Simulation summary

tetragonal GeN₄SiZn₂ (space group I-42m, no. 121) by r2SCAN shifted to the HSE06 gap -> refractive index at long wavelengths 2.19, electronic permittivity 4.78, refractive index at 589 nm 2.24, birefringence at long wavelengths 0.010, birefringence at 589 nm 0.003, Abbe number 28
monoclinic Ag₂La₈Ni (space group C2/m, no. 12) by r²SCAN -> resistivity times mean free path along worst axis 34.7 ×10⁻¹⁶ Ω m²